Simulation summary

According to r2SCAN+rVV10, the clean Ni(100) surface after uptake of 4.2 H atoms/nm² (0.96 nm² slab cell) (remark: a rebuilt layer, which a real surface needn't reach; from a provisional projection) has an average ICOHP of the H-Ni bonds for added H coordinated to 3 Ni of -1.52 eV and an avg. H-Ni bond order from ICOBI, added H on 3 Ni of 0.21.

At the r2SCAN+rVV10 level, initially bare NiAl(110), after adsorbing 4.3 H per nm² (0.92 nm² cell) (remark: from a provisional projection) shows a mean H-Ni ICOHP (added H bonded to 1 Al and 2 Ni) of -1.34 eV, a mean H-Ni bond order ICOBI (added H bonded to 1 Al and 2 Ni) of 0.17, a mean H-Al ICOHP (added H bonded to 1 Al and 2 Ni) of -2.28 eV and a mean H-Al bond order ICOBI (added H bonded to 1 Al and 2 Ni) of 0.31.